Calculated properties

formula & space group & case & functional & remark & result \\
\hline
low-density amorphous InGaZnO4 (5.24 g/cm³) & - & Zn atom (bonded to 4 O at 1.93 to 2.01 Å), defect-free quenched configuration #5 & DFT-r2SCAN & such values missed their lab check; a learned potential made the glass; the sign means little, as η is near 1 & ⁶⁷Zn NQCC (C_Q) 10.5 MHz; ηQ 0.90 \\
α-quartz SiO2 & P3221 & S on O's site next to a vacancy of O, net spin 0 μB at charge 0 and 1 μB at charge -1 & DFT-r2SCAN & the same atoms are lower as another defect; from an extrapolated curve; such values missed their lab check & Franck–Condon shift dFC in charge state -1, from the geometry of charge state 0 1.55 eV; Huang–Rhys factor in charge state -1, starting from the geometry of charge state 0 49 \\